With r2SCAN ΔSCF on r2SCAN+rVV10 geometries, we obtain for a Zr atom (bonded to 4 Cl, and to O of the surface) of intact adsorbed ZrCl4 on α-quartz SiO2(10-10) with 7.6 vicinal silanols per nm² (coverage 0.76 per nm²) (remark: not checked against measurements; less sure for a transition metal in a compound) a zirconium 3d5/2 core-electron binding energy shift (ΔCEBE) from Zr bonded to 4 Cl in gaseous ZrCl4 of -0.91 eV, a Zr 3d5/2 BE shift, initial-state part (reference: Zr bonded to 4 Cl in gas-phase ZrCl4) of -0.18 eV and a final-state effect on the Zr 3d5/2 core-electron binding energy shift from Zr bonded to 4 Cl in gaseous ZrCl4 of -0.73 eV.
Calculations on Al(Me-amd) adsorbed on Al-terminated Ni2Al3(10-11) (Me-amd: N,N'-dimethylacetamidinate) with RPBE//rev-vdW-DF2 (remark: the same calculation in rev-vdW-DF2 missed its lab check) yield a reaction energy to form it from solid aluminum and gaseous CH4, NH3 and H2 of 4.55 eV.
With HSE06, we obtain for substitutional Ba on the B site in monoclinic Al7BN8 in Cm, monoclinic (chemically ordered alloy) (remark: this charge state isn't settled) a nearest-neighbor Ba-N distance (charge state +2) of 2.42 Å, a displacement of Ba from the lattice site in charge state +2 of 0.08 Å, a nearest-neighbor Ba-N distance (charge state +1) of 2.40 Å, a displacement of Ba from the lattice site in charge state +1 of 0.17 Å, a nearest-neighbor Ba-N distance (charge state 0) of 2.43 Å and a displacement of Ba from the lattice site in charge state 0 of 0.09 Å.
With r2SCAN+rVV10, we obtain for the reaction Cl* + H* → HCl(g) (recombinative desorption) at neighbouring atoms of two dimers in one row (Ge-Cl and Ge-H) on otherwise clean Ge(001)-2×1, with one P atom as the first atom's partner in its dimer (2.56 nm² cell) (remark: not checked against measurements) an overall reaction energy, products separated of 2.12 eV, a surface reaction energy excluding product desorption of 1.81 eV and an energy needed to release the adsorbed product into the gas phase of 0.31 eV.